Formula & System & Theory & Remark & Passivation reaction energy (negative if exothermic) exchanging atoms with orthorhombic S8 and H2 molecules (Fermi level at mid-gap of In0.5Ga0.5As) [eV] & ΔE$_{pass}$ for H$_2$S → 1/2 H$_2$ passivation (exothermic < 0), E$_F$ at midgap of In$_{0.5}$Ga$_{0.5}$As [eV] \\
\hline
As dangling bond (backed by one Al, one Ga and one In) with added SH near the interface of Al2O3 on As-terminated In0.5Ga0.5As(001) & within In$_{0.5}$Ga$_{0.5}$As at 0.8 Å from interface 2, formed by Al$_2$O$_3$ and the lower In$_{0.5}$Ga$_{0.5}$As(001) surface terminated by arsenic & HSE & one site in one model; the defect moves or rebonds away from this site; the site was built around H, so may be tight; a lower structure may be missing; the passivant also bonds to other atoms; includes a wider rearrangement of the stack; a nearby site is lower; a lower state of another sort isn't counted; not checked against measurements & -0.28 & 0.14 \\